Computed values

Sb4As2SeS2 in P1, No. 1, P1-type ordering by PET-OMAD-S (machine-learned potential) => speed of sound (shear waves, polycrystal) 1.602 km s⁻¹, θ_D^el 175.6 K
Mn3Ag2 in I4/mmm, No. 139 by r²SCAN => speed of sound (shear waves, polycrystal) 2.153 km s⁻¹, θ_D^el 283.0 K
FeIr2Al4 in P42/mmc by MACE-MPA-0 (machine-learned potential) => speed of sound (shear waves, polycrystal) 3.325 km s⁻¹, θ_D^el 452.3 K
Sr4As2ClBr in P-1, P-1 order by MACE-MPA-0 (machine-learned potential) => speed of sound (shear waves, polycrystal) 2.039 km s⁻¹, θ_D^el 210.4 K